Simulation summary

| formula | system | method | remark | isotropic ¹¹B hyperfine coupling a [MHz] | axial ¹¹B hyperfine coupling b (A∥ = a + 2b) [MHz] |
|---|---|---|---|---|---|
| diamond (carbon) | complex formed by oxygen at a substitutional site and boron at a substitutional site (O<sub>C</sub>–B<sub>C</sub>), charge -2, spin 1/2, about C1 symmetry, nucleus: B with 1 O at 1.44 Å and 3 C at 1.57 to 1.61 Å, part of the defect, 2.77 Å from the atom with the most spin | r2SCAN on HSE06 geometries | in a test radical the isotropic part was over 25% off the all-electron value | -2.48 | 1.11 |